{"compound": "Sb₂S₂Se", "space_group": "Pnnm", "method": "GGA-PBEsol", "formation energy [eV/atom]": -0.21}
{"compound": "C₂H₄N₂NiSe₄", "space_group": "P2₁/c", "method": "N12", "computed band gap [eV]": 0.97}